Calculated properties

rev-vdW-DF2 predicts that AlI$_3$ on Al/Ir-terminated IrAl(110) with 4.9 preadsorbed I atoms/nm² (1.02 nm² surface supercell) has a q$_{Bader}$(ads) of -0.07 e, an adsorption-induced work function change of 0.54 eV and a highest harmonic vibrational frequency of the adsorbate of 333 cm^-1. ωB97M-V//r2SCAN+rVV10 predicts that the reaction La* + 3 Cl* + 2 HCOOH(g) → La vacancy + LaCl(HCOO)2(g) + 2 HCl(g) at a top La atom (originally bonded to 8 Cl) on LaCl$_3$(10$\bar{1}$0) slab (surface unit cell of 1.96 nm²) (remark: r2SCAN+rVV10 missed its lab check on which materials etch) has an energy of the overall reaction per atom removed of 5.01 eV. LAK on r2SCAN geometries predicts that a Zn atom (bonded to 4 O; 2.89 Å from the defect) at an O vacancy with one H 2.2 Å away (charge -1; as H on metal; the missing O was bonded to 1 In, 1 Ga and 2 Zn; the metals nearest to the vacant site are Ga at 1.7 Å, Zn at 1.8 Å, Zn at 2.3 Å, In at 2.4 Å and Zn at 2.9 Å) in amorphous InGaZnO$_4$ cooled from the melt at 3 K/ps (remark: such values missed their lab check; a learned potential made the glass; metals trap two of the electrons, and in HSE06 such forms are almost never as stable as charge +1) has a C_Q(⁶⁷Zn) of -20.9 MHz. RPBE//rev-vdW-DF2 predicts that the reaction Ru(EtCp)2* → Ru(cyclo[C(CHCH3)CHCHCHCH])(EtCp)* + H* on Al-terminated RuAl(100) precovered with 1.9 CH3CH(CH2)CH3 per nm² (1.61 nm² surface supercell) (remark: any barrier to entering the layer is left out) has a transition-state energy relative to the gas-phase reactant of 1.86 eV. RPBE gives three-coordinated Si defect (2 × Si, 1 × O neighbors) near the interface of Si(001) with HfSiO$_4$ (0.7 Å into the Si from interface 1, the upper (001) face of Si against HfSiO4, total charge 0, reaction: Si• + HF → Si-F + H) (remark: one path at one site in one model; not checked against measurements) a reaction energy referenced to isolated reactants, with the products fully separated of 0.27 eV. r²SCAN gives an In atom (bonded to 5 O; 3.90 Å from the defect) at interstitial H (charge +1; as a hydroxyl; nearest metals Ga at 2.5 Å, In at 2.5 Å, Ga at 2.8 Å, Zn at 2.9 Å and In at 2.9 Å) in amorphous oxide with a metal composition of In:Ga:Zn = 2:1:3 (remark: not checked against measurements; a learned potential made the glass; without the cell's charged background, about 0.2 eV higher per unit of positive charge; with the core hole its sign may differ) an initial-state In 1s core-level binding energy shift relative to the In average in the defect-free film of 0.23 eV and a defect-induced initial-state shift in the In 1s binding energy of the same atom of -0.01 eV. PBE0-D3(BJ)//ωB97X-D3(BJ) gives the reactant-side complex (gas-phase ligand exchange, SiBr$_4$ + AlI$_3$ → SiBr$_3$I + AlBrI$_2$) (multiplicity = 1) (remark: not checked against measurements) a relative enthalpy at 298 K (vs. separated reactants) of -31.0 kJ/mol. PBEsol on r2SCAN geometries predicts that W substituting for Nb (WNb) in niobium disilicide (NbSi$_2$) in P6$_2$22, #180 (remark: not checked against measurements) has a W impurity formation energy, referenced to bulk W and bulk Nb of 0.80 eV. r2SCAN on HSE06 geometries gives Be on a lattice site neighboring Sn on a lattice site (BeC–SnC) in carbon (C) in Fd$\bar{3}$m, #227 (charge -1, spin 1/2, about C3v symmetry, nucleus: C with 4 C at 1.54 to 1.57 Å, 2.4 Å from the atom with the most spin, mean of 3 alike) a ∫(ρ↑ − ρ↓) dV over the atom's Voronoi cell of 0.010 electrons. HSE predicts that Na substituting for Mg neighboring Na substituting for Mg (NaMg–NaMg) in magnesium oxide (MgO) (charge -1, spin 1/2, about C2v symmetry, nucleus: O with 4 Mg at 2.05 to 2.19 Å and 2 Na at 2.30 Å, with the most spin) (remark: HSE06, which gave the structure, may spread the hole too far) has a p-projected spin magnetization within the atom's PAW sphere of 0.553 electrons. harmonic transition-state theory on RPBE//rev-vdW-DF2 predicts that the reaction Al(C2H5)2(acac)* → Al(C2H5)(acac)* + C2H5* on Al-terminated Ni2Al3(10-11) (acac: acetylacetonate) has a log10 of the forward rate constant in s⁻¹ at 200 °C of 7.2, a log10 of the forward rate constant in s⁻¹ at 300 °C of 8.0, a log10 of the forward rate constant in s⁻¹ at 400 °C of 8.6, a log10 k$_b$ (s⁻¹ per site, unit coverages) at 300 °C of 2.5 and a log10 of the reactive sticking probability at 300 °C of -5.3. optB88-vdW//rev-vdW-DF2 gives the decomposition of Co(CO)$_3$(NO)* to Co(CO)$_2$(NO)* + CO* on H-covered Co/Si-terminated CoSi(100) at 12.8 H/nm² (1.17 nm² surface supercell) (remark: the same calculation in rev-vdW-DF2 missed its lab check on clean surfaces' barriers; the layer rearranges into a higher form than its reference, and a lower one may exist; the barrier may be far too high, as the top wasn't joined to the reactant; no saddle, as the path falls straight to the products) a highest energy on the proposed pathway, relative to the vapor-phase reactant of -0.30 eV. r²SCAN gives C on O's site with added H near the interface of amorphous SiO2 on amorphous InGaZnO4 (6.7 Å into the amorphous InGaZnO4 from interface 2) (remark: one site in one model; one charge is only metastable; the glass itself may hold the carrier; the passivant doesn't stay bonded at the defect; a nearby site is lower; a lower state of another sort isn't counted; includes a wider rearrangement of the stack; an unsure charge correction; its depth differs with its charge; the same calculation in HSE06 missed its lab check) a Fermi level above the amorphous InGaZnO$_4$ VBM at which charge states +7 and +5 have equal formation energy of 1.72 eV and a Fermi level above the amorphous InGaZnO$_4$ VBM at which charge states +7 and +3 have equal formation energy of 1.67 eV. DD-PBE0 gives H interstitial in an amorphous In-Ti mixed oxide (In:Ti = 5:1 by moles of metal) (sample #6 (155 atoms), Fermi level at the CBM, relative to ½H$_2$) (remark: a learned potential made the glass; not checked against measurements; includes a lasting rearrangement of the glass) a lowest formation energy over all sites for a hydroxyl next to two trapped electrons at charge -1 of -0.45 eV. HSE predicts that an interstitial Au atom ($\mathrm{Au_{i}}$) in hexagonal cadmium sulfide (remark: a lower state may be missing; this method missed its lab check) has a highest thermodynamically stable charge state of 1 e and a lower limit of the stable charge states of 0.00 e. PBEsol ΔSCF on r2SCAN+rVV10 geometries gives an F atom (bonded to W; F-W 1.82 Å) of intact adsorbed WF6 on surface-fluorinated ($\bar{1}$11)-oriented monoclinic HfO$_2$ (fluorine areal density 18.3 nm⁻²) (coverage 0.76 × 10¹⁴ cm⁻²) (remark: not checked against measurements; the surface is metastable, as it has a lower form; a bond of the surface opens; less sure, as electrons probably drifted into a level that the hole pulls down) an E$_B$(F 1s) − E$_B$(F 1s, F bonded to W in WF$_6$ gas) of 0.36 eV. ωB97M-V/SMD//B3LYP-D4 gives aqueous hydrolysis, with H$_3$PO$_4$ assisting, of the Si-O bond joining Si(CH$_2$Cl)(CH$_3$)$_2$ and OSiH$_3$ in a silylated-oxide or low-k-film cluster model (3 extra explicit H2O, [etchant] = 1 M, direct route, no adduct) (remark: this method missed its lab check) a ΔG$_{RC}$ relative to isolated reactants (T = 25 °C) of 23.6 kJ/mol, a Gibbs free energy of the transition state (Si–O formation, Si–O cleavage and 4 H transfers) relative to the separated reactants at 25 °C of 103.6 kJ/mol and a ΔG$_{PC}$ relative to isolated reactants (T = 25 °C) of 36.9 kJ/mol. harmonic transition-state theory on rev-vdW-DF2 gives MoF$_5$* dissociation to MoF$_4$* + F* on NH/Mo(110) with 10.7 NH species/nm² (1.12 nm² surface supercell) (remark: this method missed its lab check on clean surfaces' barriers; the layer rearranges into a higher form than its reference, and a lower one may exist; an adsorbed state may be short-lived; it may split as it lands; the barrier may be too high, as the path starts above the reactants' lowest state; the saddle has no imaginary mode on a rigid slab; may be too fast, as any rise to the separated fragments isn't counted) a log10 of the forward rate constant in s⁻¹ at 200 °C of 6.5, a log10 of the forward rate constant in s⁻¹ at 300 °C of 7.6 and a log10 of the forward rate constant in s⁻¹ at 400 °C of 8.4. PBE0-D3(BJ)/SMD//B3LYP-D4 predicts that the aqueous cleavage of the Si-Si bond of SiH2(NH2)-SiH3 (a cluster model of silicon-rich nitride) by F⁻ (microsolvated by 3 extra waters, 1 mol/L etchant, associative route) (remark: this method missed its lab check) has an overall free-energy barrier ΔG‡ (25 °C, largest climb from the reactants or any earlier minimum) of 70.6 kJ/mol and a log₁₀(k$_{TST}$/s⁻¹) per bond (25 °C, [etchant] = 1 M) of 0.4. RPBE predicts that the Σ3 (112)[1-10] symmetric tilt grain boundary in CsCl-type NiAl (pulled along its normal at 0 K with the lateral lattice held, 44-site bicrystal 4.0 Å across at its narrowest with boundaries 13 Å apart) (remark: not checked against measurements) has a relative change in ideal tensile strength versus bulk loaded along the same direction in the primitive cell of -14.0 %. LAK on r2SCAN geometries gives Si$_3$Ge in the P-4m2 structure with 6.25% substitution of Ge by Cd (7.5×10²⁰ cm⁻³) (ordered alloy, neutral dopants in a periodic supercell, undoped r2SCAN lattice parameters, without SOC) (remark: not checked against measurements; its carriers are neither clearly free nor bound; the valence band edge is ill-defined) a computed majority-spin in-gap impurity band centroid above the valence band edge of 0.12 eV, a computed low-energy edge of the spin-majority impurity band (IB) in the forbidden gap, measured from the VB top of -0.15 eV, a computed upper limit of the majority-spin band of impurity gap states above the valence-band maximum (VBM) of 0.32 eV, an occupied fraction of the impurity-derived majority-spin gap states of 49 %, a Cd-projected weight of the in-gap impurity band (majority spin) of 15 % and a weight on the first coordination shell of Cd of the majority-spin impurity band (IB) within the bandgap of 25 %. binary-encounter-Bethe (BEB) theory on G0W0 levels//ωB97X-D3(BJ) gives gaseous GeEt2 (name: diethylgermanium) (remark: not checked against measurements) a total electron impact ionisation cross-section at 70 eV of 16.7 Å², a total electron impact ionisation cross-section at 100 eV of 15.8 Å², a total electron impact ionisation cross-section at 200 eV of 12.0 Å², a total electron impact ionisation cross-section at 500 eV of 6.84 Å² and a total electron impact ionisation cross-section at 1000 eV of 4.09 Å². GGA-PBEsol gives Pt diffusion along the (10-12)[1-210] symmetric tilt grain boundary in hcp Ru (remark: the same calculation in r2SCAN missed its lab check) a substitutional platinum energy relative to the most stable platinum state there of 0.00 eV and an E(Pt_Ru + V_Ru pair) − E(most stable Pt state there) of 1.40 eV. HSE gives Cd substituting for Ga neighboring Sn substituting for Ga (CdGa–SnGa) in gallium nitride (GaN) (ground-state configuration in each charge state) (remark: not checked against measurements) a ΔV$_{rel}$ (q = +1, E$_F$ = E$_V$) of 15.4 Å3, an Ω$_{rel}$ for q = +1 with E$_F$ at the conduction-band minimum of 21.5 Å3, a slope of defect formation energy vs. (001) biaxial tensile strain, charge state +1, Fermi level at VBM of -375 meV/%, a strain derivative of the defect formation energy for uniaxial stress along [100] (tensile strain positive), charge state +1, E$_F$ at the VBM, minimum over defect orientations of -132 meV/% and a max. dE_f/dε over orientations (uniaxial stress ∥ [100], tensile ε > 0, q = +1, E$_F$ = E$_{VBM}$) of -125 meV/%. r²SCAN gives an O vacancy near the interface of amorphous Y2O3 on amorphous SiO2 (1.3 Å into the amorphous Y2O3 from interface 1, total charge 0, reaction: among the atoms of the O vacancy + H2, a step that breaks Y-O, Y-H, Y-O and Y-H and forms Y-H, Y-O, Y-H and Y-H) (remark: one path at one site in one model; an end point may not be fully relaxed; not checked against measurements) a ΔE$_{IS}$ vs. neutral site + H$_2$(g) of -1.91 eV. harmonic transition-state theory on optB88-vdW//rev-vdW-DF2 predicts that CH$_3$OH* dissociation into CH$_3$* and OH* on Rh(111) with 3.0 preadsorbed CH$_2$CHCH$_2$ per nm² (1.01 nm² surface supercell) (remark: the same calculation in rev-vdW-DF2 missed its lab check on clean surfaces' barriers; a lower path, on which other bonds change too, may exist) has a log10 of the forward rate constant in s⁻¹ at 200 °C of -8.4, a log10 of the forward rate constant in s⁻¹ at 300 °C of -4.9, a log10 of the forward rate constant in s⁻¹ at 400 °C of -2.5, a log10 k$_b$ (s⁻¹ per site, unit coverages) at 300 °C of -5.4 and a decadic logarithm of the reactive sticking coefficient at 300 °C in the absence of blocking by the layer of -15.4. HSE06 on r2SCAN geometries gives an O atom (bonded to 1 In, 1 Ga and 2 Zn; 3.68 Å from the defect) at an O vacancy (charge 0; the missing O was bonded to 1 Ga and 2 Zn; nearest metals Ga at 1.5 Å, Zn at 1.7 Å, Zn at 2.2 Å, Zn at 3.1 Å and Zn at 3.2 Å) in amorphous oxide with a metal composition of In:Ga:Zn = 1:1:4 (remark: such values missed their lab check; a learned potential made the glass) a ¹⁷O quadrupole coupling C_Q (eQV_zz/h) of 2.99 MHz. HSE06 ΔSCF on r2SCAN geometries gives a Ga atom (with a share of the trapped electrons; neighbours O at 1.86, 1.89 and 1.90 Å; nearest metal In at 2.62 Å; 4.11 Å from the defect) at interstitial H (charge -1; as a hydroxyl; nearest metals Ga at 2.3 Å, Ga at 2.7 Å, Ga at 2.7 Å, Ga at 2.7 Å and In at 2.8 Å) in In-Ga-O in the amorphous phase (In:Ga at. ratio 1:5) (remark: not checked against measurements; a learned potential made the glass; metals trap two of the electrons, and in HSE06 such forms are almost never as stable as charge +1; includes a lasting rearrangement of the glass; without the cell's charged background, about 0.2 eV higher per unit of positive charge) a Ga 2p core-level shift (CLS) from the mean Ga binding energy in the pristine film of -0.48 eV. r²SCAN predicts that a Ga atom (neighbours O at 1.87, 1.88 and 1.93 Å; H at 1.53 Å; nearest metal Ga at 3.02 Å; 1.53 Å from the defect) at an O vacancy with one H 3.0 Å away (charge -1; as H on metal; the missing O was bonded to 2 Ga and 1 Zn; the metals nearest to the vacant site are Zn at 1.8 Å, In at 2.0 Å, In at 2.5 Å, Ga at 3.3 Å and Ga at 3.5 Å) in amorphous In-Ga-Zn oxide (In:Ga:Zn = 2:3:1) (remark: not checked against measurements; a learned potential made the glass; metals trap two of the electrons, and in HSE06 such forms are almost never as stable as charge +1; includes a lasting rearrangement of the glass; without the cell's charged background, about 0.2 eV higher per unit of positive charge; with the core hole its sign may differ) has an initial-state Ga 1s core-level binding energy shift relative to the Ga average in the defect-free film of 0.24 eV and a defect-induced initial-state shift in the Ga 1s binding energy of the same atom of 0.00 eV. r2SCAN on HSE06 geometries predicts that Ge substituting for Al neighboring La substituting for Al (GeAl–LaAl) in α-alumina in R$\bar{3}$c, #167 (charge 0, spin 1/2, about C1 symmetry, nucleus: O with 3 Al at 1.82 to 1.97 Å and 1 Ge at 1.96 Å, 1.96 Å from the atom with the most spin) (remark: this charge is never the stable one; in a test radical the isotropic part was over 25% off the all-electron value) has a ¹⁷O Fermi contact term of -117 MHz and a ¹⁷O dipolar hyperfine coupling T (A∥ = a$_{iso}$ + 2T) of -19.1 MHz. r2SCAN with a full core hole gives an O atom (neighbours Ga at 1.85 Å (which has 4 O), Zn at 2.10 Å (4 O), Zn at 2.11 Å (4 O), In at 2.48 Å (6 O); 1.64 Å from the defect) at an O vacancy (charge +2; the missing O was bonded to 1 In, 1 Ga and 2 Zn; nearest metals Zn at 1.9 Å, Zn at 2.2 Å, Ga at 2.4 Å, In at 2.6 Å and Zn at 3.1 Å) in amorphous In-Ga-Zn oxide (In:Ga:Zn = 5:1:6) (1 eV broadening, energy scale calibrated to ZnO's measured peak) (remark: not checked against measurements; a learned potential made the glass) a cross section at the 1st of 3 maxima in the O K-edge NEXAFS spectrum of 1.08 Mb, a cross section at the 2nd of 3 maxima in the O K-edge NEXAFS of 0.88 Mb and a σ$_{abs}$ at the 3rd of 3 O K-edge peaks of 0.68 Mb. r2SCAN+rVV10 predicts that a Br atom (bonded to 2 Zr of the surface) of reacted SiBr4 (split into Br3Si (on O and Zr) and Br (on Zr)) on clean m-ZrO$_2$($\bar{1}$11) (coverage 0.75 × 10¹⁴ cm⁻²) (remark: other products may be lower) has a minimum Br–Zr bond distance to the substrate of 2.74 angstrom, a longest adsorbate–surface Br–Zr bond of 3.22 angstrom and a height along the surface normal, measured from the adsorbate-free slab's topmost heavy atom of 1.1 angstrom.